Simulation summary

At the DFT-r2SCAN level, CdS2C2N2 (space group Pnnm) shows a ρ of 2.59 g/cm^3, an energy relative to competing phases of 311 meV/atom and an E_coh of 4.47 eV/atom. At the r2SCAN+rVV10 level, ScCuSrTe3 (space group Cmcm) shows a ρ of 5.83 g/cm^3, an energy relative to competing phases of -7 meV/atom and an E_coh of 4.27 eV/atom.